| Compound | Symmetry | Case | Method | Remark | Si-29 contact hyperfine constant [MHz] | b(²⁹Si) (A∥ = a + 2b) [MHz] |
|---|---|---|---|---|---|---|
| 4H-SiC | P63mc | Ge on Si's site next to a vacancy of C, 4H polytype, charge +1, spin 1/2, on the hexagonal site of Si and the quasi-cubic site of C, about Cs symmetry, nucleus: Si with 3 C at 1.84 to 1.89 Å, 3.27 Å from the atom with the most spin | PBEsol on HSE06 geometries | the isotropic part lacks core polarization | -87.8 | -12.0 |
| alpha-quartz SiO2 | - | Ag_i defect, charge +2, spin 1/2, about C2 symmetry, nucleus: Si with 4 O at 1.59 to 1.66 Å, 3.36 Å from the atom with the most spin, mean of 2 alike | HSE | the isotropic part lacks core polarization | 2.43 | -0.27 |
| diamond cubic Si | Fd-3m | Sb on Si's site next to interstitial N, charge +1, spin 1/2, about Cs symmetry, nucleus: Si with 4 Si at 2.34 to 2.36 Å, 5.7 Å from the atom with the most spin, mean of 2 alike | r2SCAN on HSE06 geometries | sensitive to the k-mesh; the isotropic part lacks core polarization | -11.7 | -1.19 |
| beta-Si3N4 | P63/m | interstitial Au, charge -2, spin 1/2, about Cs symmetry, nucleus: Si with 4 N at 1.68 to 1.74 Å, 5.54 Å from the atom with the most spin | HSE | this charge is never the stable one; the isotropic part lacks core polarization | -19.7 | -1.06 |
| zinc-blende Si0.5Ge0.5 | - | B_Ge–V_Si center, an ordered alloy, charge -1, spin 1, about C3v symmetry, nucleus: Si with 4 Ge at 2.40 to 2.42 Å, 2.42 Å from the atom with the most spin, mean of 3 alike | DD-PBE0 on HSE06 geometries | the ground state is unsure; the isotropic part lacks core polarization | -4.28 | -1.09 |